Calculated properties

We ran HSE06 on the (110) surface of ZnAl3 in P4/mmm (6.0 Å film) (remark: doubtful: it includes the strain energy of another functional's geometry) and found that its surface formation energy is 1.01 J m⁻².